Q: What does HSE06 give for tetragonal Ag₂CuSbTe₄ in I-42m?
A: The density of states N(E) averaged over approximately EF ± 0.4 eV is 0.226 states/eV per atom.

Q: What does r²SCAN give for vanadium on the Zn site in tetragonal Hg₂Zn₂SeTe₃ in P-4m2 (1 in 8)?
A: The net spin magnetisation per cell is 2.926 Bohr magnetons and the maximum spin magnetic moment on a single atom is 2.526 Bohr magnetons.

Task: estimate the PBEsol result for rhombohedral La₄Te₃S(11-20) in R-3m (4.4 Å film).
Answer: surface energy σ 0.84 J/m^2

Q: What does PBEsol+DMFT give for tetragonal NiSO in P4/nmm?
A: The largest long-lived d-shell local moment in the paramagnetic state is 1.553 Bohr magnetons and the instantaneous d-shell moment (maximum over sites) is 1.749 Bohr magnetons.

Q: What does PBEsol give for Au substituting for Mg in Mg2Sn2P3As in C2 (1 in 12)?
A: The substitution energy is 1.70 eV.

Q: What does optB88-vdW give for a neutral S vacancy (site 2 of 3) in NbW3S3Se5 in Pm (24-atom cell)?
A: The density of states N(E) averaged over approximately EF ± 0.4 eV is 0.330 states/eV per atom.

Q: What does HSE12s give for Sb on the Sn site (Sb_Sn) in cubic Rh₇Sn in Fm-3m (1 in 4)?
A: The density of states N(E) averaged over approximately EF ± 0.4 eV is 0.727 states/eV per atom.

Q: What does r2SCAN+D3(BJ) give for hexagonal WSSe in P-6m2?
A: The cell parameter a is 3.231 Å, the unit-cell parameter c is 12.74 Å, the crystal density is 8.501 g/cm^3, the mean NN distance is 2.469 Å and the average distance d_avg from Se to the 3 nearest atoms is 2.518 Å.

Task: estimate the r²SCAN result for tetragonal Y₅CuGa₄(1 0 1) in P4/mmm (10.2 Å film).
Answer: density of states N(E) averaged over approximately EF ± 0.2 eV 0.783 states/eV per atom

Task: estimate the PBEsol result for trigonal GeSi₃ in P3m1.
Answer: cell parameter a 3.872 Å and unit-cell parameter c 12.79 Å

Task: estimate the r²SCAN result for a neutral W-on-Mo antisite (next to 1 Ge and 9 Si) in W2Mo2GeSi7 in P4mm (48-atom cell).
Answer: average outward breathing displacement of the defect's nearest neighbours 0.001 Å and maximum atomic displacement in the host lattice 0.004 Å

Task: estimate the r2SCAN+rVV10 result for tetragonal Zr₅RuCo₄ in P4/mmm.
Answer: density of states N(E) averaged over approximately EF ± 0.2 eV 0.515 states/eV per atom, electron spin polarization in an energy window around EF 59.25 % and maximum spin magnetic moment on a single atom 1.484 Bohr magnetons

Task: estimate the PET-OMat-S (machine-learned potential) result for a neutral Fe vacancy (site 2 of 4) in Fe15Si in Pm-3m (32-atom cell, Fe-rich).
Answer: energy of formation 1.97 eV

Task: estimate the r²SCAN result for a neutral H interstitial in BaRh2Zn in R3m (32-atom cell, from the pure elements).
Answer: energy of formation -0.49 eV

Q: What does optB88-vdW give for a neutral Ge-site vacancy (V_Ge) in tetragonal GeSi₇ in P-4m2 (64-atom cell) (remark: doubtful)?
A: The net spin magnetisation per cell is 0.004 Bohr magnetons.

Q: What does LDA give for tetragonal InAl₂As₂Sb(1 0 0) in I-4m2 (4.2 Å film)?
A: The electron affinity χ is 3.80 eV.